rock salt scandium phosphide in Fm-3m
functional: PBEsol
electronic DOS in a window of about ±0.2 eV centered on the Fermi energy: 0.131 states/eV per atom
G_Hill: 67.13 GPa
Young's modulus E in the Hill approximation: 166.1 GPa
second-order elastic constant C11: 242.5 GPa
second-order elastic constant C12: 36.47 GPa
second-order elastic constant C44: 50.07 GPa

Ga₂B₂N₃As in Pmm2, in the Al₂B₂N₃As lattice
functional: PBE0
computed band gap: 2.54 eV

SnSi₃Ge₄ in P3m1, applied [0001]–[1-100] shear of +3%
functional: LDA
mean nearest-neighbour distance: 2.410 Å
minimum first-shell coordination distance d_min of Sn: 2.522 Å
longest Sn bond length in the first coordination shell: 2.575 Å

SnWO5 in Amm2
functional: PBEsol
mean atomic volume: 14.0 Å3/atom